Simulation summary

Compound & Symmetry & System & Method & Remark & Result \\
\hline
zinc-blende GaP & F-43m & interstitial H, charge 0, spin 1/2, about C3v symmetry, nucleus: P with 4 Ga at 2.35 to 2.36 Å, 4.52 Å from the atom with the most spin, mean of 6 alike & r2SCAN on HSE06 geometries & this charge is never the stable one & Voronoi spin population of the atom 0.007 electrons \\
Si-I & - & complex formed by a Si vacancy and Ge at a substitutional site, charge +1, spin 1/2, about Cs symmetry, nucleus: Si with 4 Si at 2.36 Å, 5.92 Å from the atom with the most spin, mean of 2 alike & HSE & sensitive to the k-mesh & Voronoi spin population of the atom 0.015 electrons; net s-electron spin within the atom's projector augmented-wave sphere 0.001 electrons; p-orbital spin population in the atom's PAW sphere 0.005 electrons \\
monoclinic HfO2 & - & Au interstitial, charge +2, spin 1/2, about Ci symmetry, nucleus: Hf with 7 O at 2.02 to 2.32 Å, 3.32 Å from the atom with the most spin, mean of 2 alike & PBEsol on HSE06 geometries & this charge is never the stable one & Voronoi spin population of the atom 0.002 electrons \\
4H-CSi & - & complex formed by the N interstitial and the N interstitial, 4H polytype, charge +1, spin 1/2, about C1 symmetry, nucleus: Si with 4 C at 1.85 to 1.90 Å, 2.78 Å from the atom with the most spin & HSE & this charge is never the stable one & Voronoi spin population of the atom 0.066 electrons; net s-electron spin within the atom's projector augmented-wave sphere 0.012 electrons; p-orbital spin population in the atom's PAW sphere 0.041 electrons; d-projected spin magnetization within the atom's PAW sphere 0.008 electrons \\
α-quartz SiO2 & P3221 & interstitial C, charge +1, spin 1/2, about C1 symmetry, nucleus: Si with 3 O at 1.58 to 1.59 Å and 1 C at 2.00 Å, 2.64 Å from the atom with the most spin & HSE & a lower, rearranged state exists & Voronoi spin population of the atom 0.096 electrons; net s-electron spin within the atom's projector augmented-wave sphere 0.018 electrons; p-orbital spin population in the atom's PAW sphere 0.039 electrons; d-projected spin magnetization within the atom's PAW sphere 0.020 electrons \\
zinc blende Si0.5Ge0.5 & - & complex formed by a Si monovacancy and Ge-site P, an ordered alloy, charge -2, spin 1/2, about Cs symmetry, nucleus: P with 3 Si at 2.30 Å, part of the defect, 3.66 Å from the atom with the most spin & HSE & - & Voronoi spin population of the atom 0.007 electrons; d-projected spin magnetization within the atom's PAW sphere 0.001 electrons \\
sinoite (N2OSi2) & - & complex formed by the H interstitial and an O antisite on the N site, charge -1, spin 1/2, about C1 symmetry, nucleus: Si with 1 H at 1.47 Å, 1 O at 1.66 Å, 2 N at 1.80 to 1.81 Å and 1 Si at 2.48 Å, 2.48 Å from the atom with the most spin & PBEsol on HSE06 geometries & this charge is never the stable one & Voronoi spin population of the atom 0.156 electrons \\
InGaZnO4 & P2/m & W on In's site next to a vacancy of In, Ga and Zn ordered in rows, charge +1, spin 1/2, on the In site with 6 O at a mean 2.19 Å and the In site with 6 O at a mean 2.19 Å, about C1 symmetry, nucleus: In with 6 O at 2.14 to 2.22 Å, 5.06 Å from the atom with the most spin & r2SCAN on HSE06 geometries & - & Voronoi spin population of the atom 0.000 electrons \\
beta-N4Si3 & - & complex formed by the H interstitial and a Si antisite on the N site, charge -1, spin 1/2, on the N site with 3 Si at a mean 1.74 Å, about C1 symmetry, nucleus: Si with 3 N at 1.77 to 1.78 Å and 1 Si at 2.22 Å, 2.22 Å from the atom with the most spin & DD-PBE0 on HSE06 geometries & this charge is never the stable one & Voronoi spin population of the atom 0.205 electrons \\
rutile SnO2 & P42/mnm & Ga on Sn's site, charge 0, spin 1/2, about C2v symmetry, nucleus: Sn with 6 O at 2.05 to 2.09 Å, 4.75 Å from the atom with the most spin & HSE & - & Voronoi spin population of the atom -0.001 electrons \\
zircon-type HfO4Si & - & complex formed by an O monovacancy and O-site N, charge +2, spin 1/2, about Cs symmetry, nucleus: O with 1 Si at 1.63 Å and 2 Hf at 2.14 to 2.19 Å, 2.95 Å from the atom with the most spin, mean of 2 alike & r2SCAN on HSE06 geometries & - & Voronoi spin population of the atom 0.006 electrons \\
cubic diamond (C) & - & F at a substitutional site, charge +2, spin 1/2, about C3v symmetry, nucleus: C with 4 C at 1.53 to 1.55 Å, 2.53 Å from the atom with the most spin, mean of 3 alike, the higher in isotropic coupling's size of 2 such & r2SCAN on HSE06 geometries & - & Voronoi spin population of the atom 0.007 electrons \\
alpha-GaN & - & Co interstitial, charge +2, spin 3/2, about C3v symmetry, nucleus: Co with 3 N at 2.04 Å and 6 Ga at 2.32 to 2.58 Å, part of the defect and with the most spin & HSE & - & Voronoi spin population of the atom 2.527 electrons; net s-electron spin within the atom's projector augmented-wave sphere 0.007 electrons; p-orbital spin population in the atom's PAW sphere 0.024 electrons; d-projected spin magnetization within the atom's PAW sphere 2.471 electrons \\
wurtzite AlN & - & N-site Cl, charge -1, spin 1/2, about Cs symmetry, nucleus: Al with 4 N at 1.92 to 2.03 Å, 2.69 Å from the atom with the most spin & HSE & - & Voronoi spin population of the atom -0.008 electrons; net s-electron spin within the atom's projector augmented-wave sphere -0.003 electrons; p-orbital spin population in the atom's PAW sphere -0.007 electrons \\